Computed values

Q: What does DFT (PBEsol) give for Au<sub>6</sub>Sb<sub>3</sub>TeSe<sub>2</sub> [No. 8]?
A: The ρ<sub>calc</sub> is 11.53 g/cc, the mean distance to the closest neighbouring atom is 2.686 angstrom, the lattice constant a is 6.955 angstrom, the length of lattice vector b is 12.02 angstrom, the cell length c is 6.727 angstrom and the conventional unit cell angle β is 110.1 °.

Task: estimate the DFT (r2SCAN) result for the titanium vanadium molybdenum oxide TiVMo<sub>2</sub>O<sub>6</sub> [No. 146] (+2.4% isotropic strain within the (0001) plane) (remark: doubtful: the cells may be in different spin or electronic states, so their differences needn't come from the stated change; without LO-TO splitting).
Answer: maximum zone-center phonon frequency (no LO-TO splitting) 584 cm^-1